Ru thermal ALD on Ru(0001) with Ru(Me-amd)2(CO)2 as the precursor and SiH4 as the co-reactant, doses: 10 Pa for 2 s then 100 Pa for 10 s, with 5 s purges, Me-amd: N,N'-dimethylacetamidinate | a mean-field microkinetic model on optB88-vdW//rev-vdW-DF2 (worse than guessing on published processes) (remark: this model missed its lab check; the model has no sink for the precursor's carbon, so any that stays limits growth; no growth of Ru, with solid SiC favoured; that may be false, as this functional puts deposition too far uphill) | net growth per cycle (GPC) of Ru at 200 °C: 0.00 atoms/nm² | net growth per cycle (GPC) of Ru at 300 °C: 0.00 atoms/nm² | net growth per cycle (GPC) of Ru at 400 °C: 0.00 atoms/nm²